Simulation summary

compound & symmetry & method & transverse speed of sound in a polycrystal [km/s] & elastic Debye temperature [K] \\
\hline
Al$_5$PAs$_2$Sb$_2$ & I$\bar{4}$m2 & r2SCAN & 3.283 & 372.0 \\
FeGa$_5$ & I4/mcm & PBEsol & 1.930 & 259.8 \\
MnTaMoIr & P$\bar{4}$3m & rVV10 & 2.470 & 330.2 \\
InAl$_3$AsSb$_3$ & Pmm2 & SOGGA11 & 2.005 & 218.5 \\
Au$_2$Cu$_2$SnBi & Cmcm & PET-OMat-S (machine-learned potential) & 1.391 & 173.2 \\
SrCuTeO$_6$ & P$\bar{3}$1c & SevenNet-l3i5 (machine-learned potential) & 2.704 & 373.7 \\
TiZnCu$_2$S$_2$Se$_2$ & Aem2 & PET-OMat-S (machine-learned potential) & 1.900 & 231.9 \\
AgLiIn2Te4 & P1 & PET-OMat-S+D3(BJ) (machine-learned potential) & 1.374 & 143.9 \\